DFT results

Sr2Mo3As3 (P-6m2) by DFT-r2SCAN -> mean Bader basin volume (Sr) 20.8 Å³, mean Bader basin volume (Mo) 15.1 Å³, mean Bader basin volume (As) 31.4 Å³
Ta5Mn4Ru (P4/mmm) by DFT-r2SCAN -> mean Bader basin volume (Ta) 14.3 Å³, mean Bader basin volume (Mn) 13.7 Å³, mean Bader basin volume (Ru) 17.9 Å³
HfAu6Al (C2/m) by DFT-r2SCAN -> mean Bader basin volume (Hf) 12.7 Å³, mean Bader basin volume (Au) 19.7 Å³, mean Bader basin volume (Al) 8.3 Å³
Ba2Au2Al6Ge3 (I4mm) by DFT-r2SCAN -> mean Bader basin volume (Ba) 26.8 Å³, mean Bader basin volume (Au) 36.0 Å³, mean Bader basin volume (Al) 9.5 Å³, mean Bader basin volume (Ge) 34.7 Å³
α-Zn3P2 by DFT-r2SCAN -> mean Bader basin volume (Zn) 14.3 Å³, mean Bader basin volume (P) 24.3 Å³
Ce2USe4 (I-42d) by r2SCAN+rVV10 -> mean Bader basin volume (Ce) 20.8 Å³, mean Bader basin volume (U) 22.3 Å³, mean Bader basin volume (Se) 28.4 Å³
Zr6FeAl2H10 (P-62c) by DFT-r2SCAN -> mean Bader basin volume (Zr) 14.8 Å³, mean Bader basin volume (Fe) 11.9 Å³, mean Bader basin volume (Al) 23.3 Å³, mean Bader basin volume (H) 5.5 Å³
Ba6IrP2Br3 (C2/m) by r2SCAN+rVV10 -> mean Bader basin volume (Ba) 29.3 Å³, mean Bader basin volume (Ir) 39.5 Å³, mean Bader basin volume (P) 42.0 Å³, mean Bader basin volume (Br) 43.0 Å³
YbNiAl2 (Cmcm) by DFT-r2SCAN -> mean Bader basin volume (Yb) 16.4 Å³, mean Bader basin volume (Ni) 26.3 Å³, mean Bader basin volume (Al) 13.8 Å³
Co3Ru (P-6m2) by DFT-r2SCAN -> mean Bader basin volume (Co) 10.9 Å³, mean Bader basin volume (Ru) 13.5 Å³
LaIr3P2 (C2/m) by DFT-r2SCAN -> mean Bader basin volume (La) 18.4 Å³, mean Bader basin volume (Ir) 17.7 Å³, mean Bader basin volume (P) 13.7 Å³
La3Rh8Au (R-3m) by DFT-r2SCAN -> mean Bader basin volume (La) 20.1 Å³, mean Bader basin volume (Rh) 17.5 Å³, mean Bader basin volume (Au) 21.1 Å³
BaBiF6 (P42/mcm) by DFT-r2SCAN -> mean Bader basin volume (Ba) 25.2 Å³, mean Bader basin volume (Bi) 14.6 Å³, mean Bader basin volume (F) 17.2 Å³
Rh2AgSn4 (R-3m) by DFT-r2SCAN -> mean Bader basin volume (Rh) 20.3 Å³, mean Bader basin volume (Ag) 21.2 Å³, mean Bader basin volume (Sn) 21.6 Å³
La3AsP2 (I4/mmm) by r2SCAN+rVV10 -> mean Bader basin volume (La) 22.6 Å³, mean Bader basin volume (As) 34.8 Å³, mean Bader basin volume (P) 33.6 Å³
GdPt2Sn (P63/mmc) by DFT-r2SCAN -> mean Bader basin volume (Gd) 16.4 Å³, mean Bader basin volume (Pt) 23.1 Å³, mean Bader basin volume (Sn) 19.3 Å³